Calculated properties

According to r2SCAN, an O atom (bonded to 2 In and 2 Zn; 3.66 Å from the defect) at an O vacancy holding two H (charge 0; as two H on metals; the missing O was bonded to 3 In; nearest metals In at 2.0 Å, In at 2.1 Å, In at 2.2 Å, In at 3.3 Å and Zn at 3.3 Å) in indium zinc oxide (amorphous, 5 In per 1 Zn) (remark: not checked against measurements; a learned potential made the glass; with the core hole its sign may differ) has an O 1s XPS binding energy shift (initial-state approximation) referenced to the mean of all O sites in the defect-free film of -0.34 eV and a defect-induced initial-state shift in the O 1s binding energy of the same atom of -0.30 eV.